Simulation summary

triclinic SrAg2SiS3Se (P1, triclinic) was studied in HSE06, where its calculated smallest direct gap equals 2.149 eV, its hole mass (harmonic mean over directions) equals 0.400 m_e, its shear modulus (Hill average) equals 15.61 GPa, its Young's modulus (Hill average) equals 42.03 GPa, its Poisson's ratio (Hill average) equals 0.346 and its longitudinal speed of sound in a polycrystal equals 3.807 km/s.

orthorhombic AgRuGa (Pmmm, orthorhombic) was studied in r²SCAN, where its volume equals 18.1 Å³/atom.